First-principles data

formula	symmetry	functional	direct absorption onset at α = 1 μm⁻¹ [eV]	calculated offset of the absorption onset above the band gap [eV]	direct absorption onset at α = 10 μm⁻¹ [eV]	direct contribution to the absorption coefficient at 589 nm [per μm]	theoretical maximum power conversion efficiency of a 0.5 μm thick solar cell from direct absorption [%]
monoclinic La₂Si₃O₉	C2/m, #12	r2SCAN shifted to the HSE06 gap	6.57	0.18	6.76	0.00	0.0
orthorhombic TlWSbO₆	Ima2, #46	r2SCAN shifted to the HSE06 gap	4.37	0.19	4.49	0.00	0.0
C7H6N2O5	Cc	r2SCAN+rVV10 shifted to the HSE06 gap	3.69	0.01	3.71	0.00	0.6
tetragonal Ba₄CaZr₅O₁₅	I-42m, #121	r2SCAN shifted to the HSE06 gap	5.12	0.26	5.57	0.00	0.0